{"compound": "hydroxylated wurtzite ZnO(0001) with a bridging OH density of 5.6 × 10¹⁴ cm⁻²", "system": "O atom (bonded to H and C, and to Zn of the surface; donating an H bond to O) of intact adsorbed iPrOH, coverage 0.92 per nm²", "method": "r2SCAN+rVV10", "remark": "the slab has an unscreened polarization field; at best metastable, as a reacted form is lower; a bond of the surface opens", "r(O-H) [Å]": 1.10, "r(O-C) [Å]": 1.43, "adsorbate–surface O–Zn bond length [Å]": 2.02, "H-bond distance between its own H and the accepting O atom [Å]": 1.35, "height relative to the topmost heavy atom of the surface before adsorption [Å]": 0.6}
{"compound": "hydroxylated monoclinic HfO2(-111), with 2.3 terminal OH and 2.3 bridging OH per nm²", "system": "surface O atom (bonded to H and Hf, and to Zn of the adsorbate; 0.2 Å above the adsorbate-free surface's top heavy atom) beside the adsorbed product of the step O-ZnEt* + H2O → O-Zn(OH)* + C2H6 (earlier: ZnEt2 binds at O-H and loses Et as C2H6), coverage 0.76 per nm²", "method": "r2SCAN+rVV10", "remark": "the product may have lower forms", "r(O-H) [Å]": 0.96, "r(O-Hf) [Å]": 2.21, "surface–adsorbate O–Zn bond length [Å]": 1.86}
{"compound": "OH-terminated amorphous SiO2 (4.1 OH nm⁻²)", "system": "O atom (in a molecule with no bond to the surface; bonded to H and Si; accepting an H bond from O, donating an H bond to O) of intact adsorbed SiMe3(OH), coverage 0.69 per nm²", "method": "r2SCAN+rVV10", "remark": "one small patch, and a learned potential made the glass; the surface is metastable, as it has a lower form", "r(O-H) [Å]": 0.97, "r(O-Si) [Å]": 1.68, "H-bond distance as acceptor, measured to the H on the donor O [Å]": 1.60, "H-bond distance between its own H and the accepting O atom [Å]": 1.87, "height relative to the topmost heavy atom of the surface before adsorption [Å]": -0.6}